KZnHF2 (space group P4/mmm) by DFT-r2SCAN -> magnetic moment 0.00 μB per atom
KBi2ScO6 (space group R3) by DFT-r2SCAN -> magnetic moment 0.00 μB per atom
NbAlAs (space group P4/nmm) by DFT-r2SCAN -> magnetic moment 0.00 μB per atom
CsZnInTe3 (space group Amm2) by DFT-r2SCAN -> magnetic moment 0.00 μB per atom